DFT results

Calculations on fcc Cu symmetric tilt Σ5 (310)/[001] GB with Pd solute (most favorable segregation site, 1 solute per 0.81 nm²) with r2SCAN yield a r$_{min}$(Pd–Cu) measured from the solute of 2.63 Å, a Pd solute charge from Bader analysis of -0.27 e and a Voronoi cell volume of the Pd solute of 14.5 Å3.